BiAg2Ca4SbS8 [C2/m] by DFT (PBEsol) → calculated band gap 0.9 eV
AlLiTe2 [I-42d], (110) surface, 6.7 Å thick by HSE06 hybrid DFT → calculated band gap 2.6 eV
Co9Nb2Ta, slab model of the (0001) surface, about 12 Å thick, orientation given in the ordered crystal's axes, with iridium in place of the outermost cobalt by HSE06 hybrid DFT → calculated band gap 0.0 eV
CoMoVTi [P4mm], (110) surface, 10.6 Å thick by HSE06 hybrid DFT → calculated band gap 0.0 eV